{"formula": "ScCoIn5", "sg": "No. 123", "case": "neutral scandium-on-cobalt antisite defect (Sc_Co), relative to the pure elements, supercell of 28 atoms", "xc": "r2SCAN+rVV10", "formation energy [eV]": 0.93}
{"formula": "In4Ga3P6As", "sg": "No. 8", "case": "neutral indium vacancy (V_In) (site 2 of 4), calculated in a cell of 42 atoms", "xc": "OFR2", "largest spin moment on one atom [μB]": 0.167}